La<sub>2</sub>Ir<sub>4</sub>ZnGe<sub>3</sub> in P-4m2, no. 115, neutral N interstitial defect, 30-atom cell / LDA / density of states within about 0.4 eV of the Fermi level 0.505 states/eV per atom